Within r²SCAN+rVV10, K4CuAgSb2 (C2/m) is found to have an effective mass of electrons of 0.42 mₑ.

Within r²SCAN, AuPt$_2$W (P4/mmm) (remark: metallic, and in good metals electrons carry most of the heat) is found to have a bulk-to-shear modulus ratio of 3.06, a v$_l$ of 4.07 km/s, a transverse speed of sound of 1.94 km/s, an average speed of sound of 2.18 km/s, a characteristic Debye temperature Θ of 259 K and a lower limit of lattice thermal conductivity of 0.70 W/m·K.

Within r²SCAN+rVV10, Y6Bi2SbTe3 (C2/m) is found to have a tellurium 5p band centre (filled states only, Fermi level at zero) of -4.53 eV.

potassium chromium disulfide (R$\bar{3}$m) was studied in r²SCAN, where its electric field gradient V$_{zz}$ at K equals -3.38 ×10²¹ V/m², its K-site field-gradient asymmetry parameter equals 0.00, its K quadrupolar coupling constant C$_Q$ (absolute value) equals 4.93 MHz, its frequency of the uppermost K NQR line equals 2.47 MHz, its electric field gradient V$_{zz}$ at Cr equals 1.04 ×10²¹ V/m² and its Cr-site field-gradient asymmetry parameter equals 0.00.

Within r²SCAN, YPtAs (P63/mmc) is found to have a shear elastic modulus of 49.1 GPa, a tensile modulus of 130 GPa, a Poisson coefficient of 0.32, a density of 9.84 g/cm^3, a B of 114 GPa and an elastic anisotropy (universal index) of 0.33.

Within r²SCAN+rVV10, BiGeLa$_4$N (Cmcm) is found to have an occupation n_4p per Ge atom of 3.1, a germanium 4p band centre (filled states only, Fermi level at zero) of -1.60 eV, an occupation n_6s per Bi atom of 1.6, a bismuth 6s band centre (filled states only, Fermi level at zero) of -11.04 eV, an occupation n_6p per Bi atom of 3.7 and a bismuth 6p band centre (filled states only, Fermi level at zero) of -2.59 eV.

AlMn$_2$V (Fm$\bar{3}$m) was studied in r²SCAN, where its bare plasma frequency ω$_{pl}$ equals 4.26 eV, its rms electron group velocity at E$_F$ equals 4.75 ×10⁵ m/s, its λ × ρ$_0$ equals 14.2 ×10⁻¹⁶ Ω m² and its spin polarisation of the current equals 77 %.

Ge$_4$La$_2$Pd$_3$Sc (P$\bar{4}$m2) was studied in r²SCAN, where its average Bader volume of La equals 22.2 Å^3, its average Bader volume of Sc equals 11.8 Å^3, its average Bader volume of Pd equals 21.7 Å^3 and its average Bader volume of Ge equals 20.8 Å^3.

Within r²SCAN, Fe$_2$SnV (Fm$\bar{3}$m) is found to have a modulus of the Fe atomic spin moment with SO coupling of 2.21 μ_B.

Within r²SCAN, Al$_2$AuBa (R$\bar{3}$m) is found to have a real part ε$_1$ of the complex permittivity for 633 nm light of -0.36 and an Im(ε) at 633 nm of 8.1.

Within r²SCAN, Ga$_5$In$_2$Zn$_4$ (P$\bar{1}$) is found to have a N_3d(E$_F$) of Zn in states/(eV·Zn atom) of 0.010, a N_5s(E$_F$) of In in states/(eV·In atom) of 0.13, a N_5p(E$_F$) of In in states/(eV·In atom) of 0.31, a N_4s(E$_F$) of Ga in states/(eV·Ga atom) of 0.076 and a N_4p(E$_F$) of Ga in states/(eV·Ga atom) of 0.31.

Within r²SCAN+rVV10, C22H30MnN12O8 (P-1) is found to have a conduction-band effective mass 19° off the bc-plane normal of 14 mₑ and an electron effective mass at 12° from the b axis of 29 mₑ.

Within r²SCAN, Cu$_5$P$_3$Sr (Cmcm) is found to have an interband ε$_2$ at 0.5 eV of 32, an interband ε$_2$ at 0.75 eV of 34, an interband ε$_2$ at 1 eV of 20, an interband ε$_2$ at 1.25 eV of 12, an interband ε$_2$ at 1.5 eV of 8.6 and an interband ε$_2$ at 2 eV of 9.4.

CaIn$_5$Pd$_6$ (Cmmm) was studied in r²SCAN, where its real part ε$_1$ of the complex permittivity for 633 nm light equals -3.5 and its Im(ε) at 633 nm equals 9.0.

Rh2BiSb (P-6m2) was studied in r²SCAN, where its electric field gradient V$_{zz}$ at Sb equals 8.19 ×10²¹ V/m², its Sb-site field-gradient asymmetry parameter equals 0.00, its Sb quadrupolar coupling constant C$_Q$ (absolute value) equals 108 MHz and its frequency of the uppermost Sb NQR line equals 32.3 MHz.

Within r²SCAN+rVV10, At$_2$Te$_2$Zr (P$\bar{1}$) is found to have an occupation n_6p per At atom of 5.2 and a DOS-weighted average of E − E$_{VBM}$ over occupied At 6p states of -2.31 eV.

Within r²SCAN, Ca2Pd3GeSi4 (P-4m2) is found to have a reflectivity (450 nm) of 47 %, a reflectivity (550 nm) of 53 %, a reflectivity (633 nm) of 57 % and a reflectivity (650 nm) of 56 %.

Within r²SCAN, AlPt$_2$Sr$_2$Zn (Ibam) is found to have a real part ε$_1$ of the complex permittivity for 633 nm light of -3.7 and an Im(ε) at 633 nm of 17.

Within r²SCAN, Sc2Co5AlB2 (P4/mbm) is found to have an average QTAIM charge of Sc of 1.54 e, an average QTAIM charge of Co of -0.72 e, an average QTAIM charge of Al of 1.65 e and an average QTAIM charge of B of -0.55 e.

Ag$_3$GaY (Pmmn) was studied in r²SCAN, where its average Bader volume of Y equals 16.1 Å^3, its average Bader volume of Ag equals 21.3 Å^3 and its average Bader volume of Ga equals 17.9 Å^3.

Within r²SCAN, AsRu$_5$Sc$_6$ (Immm) (remark: metallic, and in good metals electrons carry most of the heat) is found to have a bulk-to-shear modulus ratio of 2.27, a v$_l$ of 5.62 km/s, a transverse speed of sound of 2.96 km/s, an average speed of sound of 3.31 km/s, a characteristic Debye temperature Θ of 386 K and a lower limit of lattice thermal conductivity of 0.99 W/m·K.

Within r²SCAN, CoFe$_6$Si (P4/mmm) is found to have a N_3d(E$_F$) of Fe in states/(eV·Fe atom) of 0.53, a N_3d(E$_F$) of Co in states/(eV·Co atom) of 0.16 and a N_3p(E$_F$) of Si in states/(eV·Si atom) of 0.23.

In$_2$O$_5$Ra$_2$ (Ima2) was studied in HSE06, where its calculated smallest direct gap equals 1.89 eV, its calculated energy gap including spin-orbit interaction equals 1.90 eV and its calculated minimum direct band gap with spin-orbit coupling equals 1.90 eV.

O$_6$Sr$_2$TaZr (C2/m) was studied in r²SCAN, where its calculated band gap equals 0.0 eV.

Rb5CoO2Se (P4/mmm) was studied in r²SCAN+rVV10, where its largest local spin moment inside an integration sphere equals 1.69 μ_B.

Cu$_3$F$_{10}$Tl$_4$ (I4/mmm) was studied in r²SCAN+U, where its magnetization M equals 0.0 μB per atom.

BaAu11Si (C2/m) was studied in r²SCAN, where its N_5d(E$_F$) of Ba in states/(eV·Ba atom) equals 0.34, its N_5d(E$_F$) of Au in states/(eV·Au atom) equals 0.071 and its N_3p(E$_F$) of Si in states/(eV·Si atom) equals 0.38.

C$_3$HfTi$_5$ (C2/m) was studied in r²SCAN, where its N_5d(E$_F$) of Hf in states/(eV·Hf atom) equals 0.56, its N_3d(E$_F$) of Ti in states/(eV·Ti atom) equals 0.86 and its N_2p(E$_F$) of C in states/(eV·C atom) equals 0.057.

FSe$_2$SrY (P4/nmm) was studied in r²SCAN shifted to the HSE06 gap, where its calculated absorption onset relative to the band gap equals 0.11 eV, its absorption threshold for vertical transitions at α = 10 μm⁻¹ equals 3.39 eV, its α$_{dir}$(589 nm) equals 0.57 per μm and its ideal solar conversion efficiency of a 0.5 micron thick PV cell without phonon-assisted absorption equals 10.4 %.

CaSn(PO4)2 (C2/c) was studied in r²SCAN, where its energy separation ΔE to the next valence band equals 0.00 eV.

Within r²SCAN, K$_3$O$_4$Tl$_2$ (C2/c) is found to have an unscreened free-electron (Drude) plasma energy of 1.99 eV, a smallest eigenvalue of the unscreened plasma frequency tensor of 0.76 eV, a position of the lowest plasmon resonance of 1.32 eV, a threshold photon energy ħω_ib for interband absorption of 2.53 eV, a width of the transparent region above the plasmon frequency of 1.21 eV and a solar-weighted absorptance of an optically thick sample of 81 %.

Within r²SCAN, Ag$_9$Cu (Cmmm) is found to have an average Bader volume of Cu of 13.4 Å^3 and an average Bader volume of Ag of 17.1 Å^3.